{"compound": "hafnium diffusion in the Ru lattice", "method": "r²SCAN", "remark": "this method missed its lab check", "migration barrier of the pair of substitutional Hf and a vacancy on Ru sites [eV]": 2.36}